Computed values

SiCl4 adsorption on Si-terminated MnP-type RhSi(011), axes ordered b < a < c by optB88-vdW//rev-vdW-DF2 (remark: the same calculation in rev-vdW-DF2 missed its lab check on binding energies) -> harmonic-oscillator adsorption free energy at 10 Pa, 200 °C 0.62 eV, harmonic-oscillator adsorption free energy at 10 Pa, 300 °C 0.85 eV, harmonic-oscillator adsorption free energy at 10 Pa, 400 °C 1.07 eV
m-ZrO2 (-101) slab in vacuum (P21/c, 8 cation layers), 5 H2O adsorbed on each surface per 35 Å² cell by r²SCAN+rVV10 (remark: this method missed its lab check) -> surface energy (mean of both faces, relative to the crystal and free H2O at 0 K) -0.9 J/m2, mean H2O uptake energy per molecule, relative to the adsorbate-free film (negative if downhill) -1.130 eV
cyclo[C(CHC)CH(O)CHCCHCH]* + O* → cyclo[C(CHC)CH(O)CHCCCH]* + OH* on Ru(10-11) by harmonic transition-state theory on optB88-vdW//rev-vdW-DF2 (remark: the same calculation in rev-vdW-DF2 missed its lab check on barriers) -> common logarithm of the rate constant of the forward reaction in s⁻¹ per site, at 200 °C and unit coverages -6.8, common logarithm of the rate constant of the forward reaction in s⁻¹ per site, at 300 °C and unit coverages -3.3, common logarithm of the rate constant of the forward reaction in s⁻¹ per site, at 400 °C and unit coverages -0.9, log10 of the reverse reaction rate per site in s⁻¹ at unit coverages and 300 °C 1.5
elementary step NH3* → NH2* + H* on CH2CHCH2-covered Mo(110) with 1.8 preadsorbed CH2CHCH2 per nm², simulation cell of 1.12 nm² in the surface plane by harmonic transition-state theory on rev-vdW-DF2 (remark: this method missed its lab check on clean surfaces' barriers; any barrier to entering the layer is left out) -> log10(s_r) at 300 °C, with s_r the reactive sticking coefficient without blocking by the layer -0.2
AlN in No. 186, N-site Sn at an IDB* on the (10-10) plane, q = -1 by PBEsol on r²SCAN geometries (remark: not checked against measurements) -> E_seg at the site nearest the fault plane, negative for binding 0.103 eV, minimum segregation energy among sites near the fault, negative if attractive -0.009 eV
low-cristobalite SiO2(101) surface with 4.9 Cl per 100 Å², etch step (*O)3SiCl + HF(g) → (*O)3SiF + HCl(g) (HF replacing Cl), periodic slab with a lateral area of 1.63 nm² by r²SCAN+rVV10 (remark: this method missed its lab check on barriers) -> intrinsic activation barrier (referenced to the adsorbed reactants) 1.31 eV, energy of the transition state with respect to the infinitely separated reactants 1.04 eV, reverse barrier from the adsorbed products 1.80 eV, overall energy barrier (largest increase from any state to a subsequent one, including desorption) 1.31 eV
the gas-phase dissociation MeCH=NH → CH3CHN + H, parent molecule: ethanimine by CCSD(T)//ωB97X-D3(BJ) (remark: not checked against measurements) -> bond dissociation energy (BDE) at 0 K 3.80 eV
clean Si(111)-2×2 with adatoms, band of the Si-H stretch of SiH3 bonded to Si (one mode per cell) at the reacting site after the step Si2H6(g) → Si2H5* + H* (at an adatom and the nearest rest atom (bare Si and bare Si)), lateral cell size 1.5 nm² by r²SCAN+rVV10 (remark: the product may have lower forms) -> ω_harm 2204 cm^-1, anharmonicity-corrected wavenumber (Morse model) 2125 cm^-1, harmonic frequency with H replaced by D 1591 cm^-1
wurtzite Al0.67Sc0.33N alloyed with B at 2.08% of the cation sites, unstressed single-domain crystal, disorder represented by a single Al31Sc16BN48 quasirandom cell by DFT (LDA) (remark: not checked against measurements) -> C11 305 GPa, C12 157 GPa, C13 141 GPa, C33 188 GPa, C44 103 GPa
amorphous hydrogenated silicon carbonitride (a-SiCN:H) containing 39 at.% hydrogen (Si36N22C28H54 model), reaction Si-N + H2O → Si-OH + H-N of one molecule with one Si-N bond, at one 1.79 Å bond picked for a low product, with the attacked Si bonded to 4 N, and the leaving N to 3 Si at angles of 112° and 127° to the bond, at the transition state by r²SCAN+rVV10 (remark: the glass is a bond-switching model) -> imag. freq. (rest of host fixed) 1185 cm^-1, d(Si–N) between the attacked and leaving atoms 1.96 Å, distance of the molecule's oxygen atom from the attacked silicon atom 1.84 Å, internuclear distance r from the transferred H to the O of the attacking molecule 1.29 Å, distance between the leaving N and the transferred H 1.25 Å
beta-Si3N4, Al substitutional on Si, defect charge -1, conc. 1E20 cm-3, w/o free-carrier scattering, directional avg. by r²SCAN + T-matrix and Boltzmann transport (remark: this method missed its lab check on dopants that give free carriers; the defect's scattering is probably a little low; this method makes the pure crystal's conductivity far too high) -> increase in inverse thermal conductivity at 300 K 1.2 m K/kW
CrB-type HfAl, at the r2SCAN equilibrium geometry, lattice constants ordered a < c < b by LAK + Boltzmann transport with a constant relaxation time (remark: the same calculation in r2SCAN missed its lab check on Hall coefficients for a constant mean free path; so anisotropic that a polycrystal's value can lie far from the mean) -> 295 K ordinary Hall coeff. (low field, B along a, − for electrons, + for holes) 10.4 ×10⁻¹⁰ m³/C, ordinary Hall coefficient R_0 at 295 K in a weak field parallel to b (negative for electron-like carriers) 0.772 ×10⁻¹⁰ m³/C, 295 K low-field ordinary Hall coefficient (B along c, electrons negative, holes positive) 0.993 ×10⁻¹⁰ m³/C, orientationally averaged weak-field ordinary Hall coefficient at 295 K 4.05 ×10⁻¹⁰ m³/C
one Cl atom on free-standing monolayer h-BN with a divacancy, at the maximum of the minimum-energy path through the sheet by r²SCAN+rVV10 (remark: bonds of the sheet break open) -> total spin magnetic moment 1 Bohr magnetons
(201)-oriented RuAl surface in No. 221, unreconstructed, vicinal to Al-ended (100), second lowest-energy edge termination in PBEsol at midway chemical potentials, whose least coordinated atom is Al with 8 neighbours, with 0.5 fewer Al atoms per period than the crystal and its terraces would have by r²SCAN+rVV10 on rescaled PBEsol geometries (remark: not checked against measurements) -> work function 4.4 eV
surface monovacancy on fcc Ir(210), non-reconstructed surface by PBEsol + transition-state theory with r²SCAN vibrations (remark: the same calculation in r2SCAN missed its lab check on pure metals' adatoms; this ideal face wouldn't be stable in equilibrium) -> base-10 logarithm of the defect diffusion coefficient (cm²/s) across [001] at 300 °C -15.9
wurtzite AlN:O with 6.25% anion-site substitution and 2.08% of cation sites vacant for charge compensation, (0001) film, biaxial misfit strain -2%, Al47N45O3 computational cell by DFT (r2SCAN) (remark: the same calculation in r2SCAN+rVV10 missed its lab check) -> thickness-mode electromechanical coupling coefficient kt² 3.6 %